Simulation summary

C6 Pr1 Si1 (space group P6/mmm) | r²SCAN+rVV10 | ρ_calc 4.19 g/cm^3 | energy relative to the most stable decomposition products 19 meV/atom | density of states at the Fermi energy 0.25 per eV per atom
Cs1 Cu1 Se3 Sn1 (space group Cmcm) | r²SCAN+rVV10 | E_f -0.67 eV per atom
Hf14 Li7 N18 (space group P-3) | r2SCAN | ρ_calc 9.71 g/cm^3 | energy relative to the most stable decomposition products 111 meV/atom | cohesion energy 6.37 eV per atom | density of states at the Fermi energy 0.16 per eV per atom
Ni12 O15 Rh2 (space group C2/m) | r²SCAN+U | atomic volume 9.6 Å³ per atom
Fe1 Mn2 Pb1 Rh4 (space group Pmmn) | r2SCAN | ρ_calc 10.91 g/cm^3 | energy relative to the most stable decomposition products 9 meV/atom | cohesion energy 4.78 eV per atom | density of states at the Fermi energy 0.12 per eV per atom
Ba3 N2 O12 Si6 (space group R-3) | r2SCAN | net magnetic moment μ 0.00 μ_B/atom
Bi2 Ca3 Pd15 (space group P63/mmc) | BEEF-vdW | atomic volume 18.2 Å³ per atom
Co1 Ru1 Y2 (space group Fm-3m), (110) face | r2SCAN | surface energy 1.53 J m⁻²
Al1 O8 Rb1 Ti3 (space group Cm), neutral O-site vacancy | r2SCAN | change in total supercell magnetisation on introducing a vacancy 2 μ_B
In2 P4 Sn1 Zn1 (space group I-42m) | r²SCAN+rVV10, with faces that a learned potential relaxed and DFT didn't | E_f (5 nm NP, from slabs relaxed by MLIP, not DFT) -0.118 eV per atom
In13Ge2B2As15S64 (space group P1) | r²SCAN+rVV10 | net magnetic moment μ 0.00 μ_B/atom
RbSc2HfTi2N6 (space group P-3m1), (0001) surface | r2SCAN | vacuum work function 2.52 eV
Ba4Ga8Ge15 (space group I-42m) | r2SCAN | ρ_calc 5.90 g/cm^3 | energy relative to the most stable decomposition products -40 meV/atom | cohesion energy 3.70 eV per atom [experiment: Ba4Ga8Ge15 (Pm-3n): density 5.8 g/cm³ (298 K, from X-ray lattice parameters)]
Gd1 I4 K1 (space group P-1) | HSE06 | calculated band gap E_g 3.51 eV
GdGa18B5N24 (space group P1) | r2SCAN | shear modulus μ 100 GPa | modulus of elasticity in tension 253 GPa
Bi1 Cu1 I2 O1 (space group R3m) | HSE06+D3 | E_f -0.62 eV per atom
As1 Mg1 Nb7 O32 V7 (space group P1) | r²SCAN+U | energy relative to the most stable decomposition products 54 meV/atom
N7 Si4 Y2 (space group P1) | r2SCAN | atomic volume 12.2 Å³ per atom
Ga4 N13 P3 Si3 (space group P-43n) | PBEsol | net magnetic moment μ 0.00 μ_B/atom
MgAlV4O8 (space group F-43m) | r2SCAN (remark: the magnetic order is undecided) | maximum on-site magnetic moment 1.59 μ_B | magnetisation μ_0M 0.00 T | modulus of the electron spin polarization P(E_F) 0.00 %
Al6 Pd2 Pt1 (space group Immm) | PBEsol | shear modulus μ 38 GPa | modulus of elasticity in tension 103 GPa
Ni5 Pt3 (space group Immm), (013) face | r2SCAN | surface energy 2.16 J m⁻²
B4 H1 K2 N5 (space group Pnma) | r2SCAN | E_f -1.00 eV per atom
Ca3 O12 Te2 Zn3 (space group Ia-3d) | r2SCAN | E_f -2.10 eV per atom
Sc4AlN3 (space group Pmmn) | r2SCAN | E_f -1.74 eV per atom
As2 Sc1 Zr1 (space group R-3m) | r2SCAN | shear modulus μ 66 GPa | modulus of elasticity in tension 165 GPa
Mo6 N39 Ti30 W1 (space group P-31m) | PBEsol | ρ_calc 6.30 g/cm^3 | energy relative to the most stable decomposition products 37 meV/atom | density of states at the Fermi energy 0.40 per eV per atom
Nb3 O12 Ta2 (space group Pbcn) | r2SCAN | atomic volume 18.2 Å³ per atom
C2 Sc3 Ti1 (space group Pmma) | r2SCAN | E_f -0.59 eV per atom
Al1 Cu1 Hg1 Se3 (space group C2221) | r²SCAN+rVV10 | net magnetic moment μ 0.00 μ_B/atom
Bi10 Pb13 Te15 (space group C2/m) | r²SCAN+rVV10 | atomic volume 34.2 Å³ per atom
Al1 Ni5 Se1 (space group P4/mmm), (001) face, non-spin-polarized | r2SCAN | surface energy 0.61 J m⁻²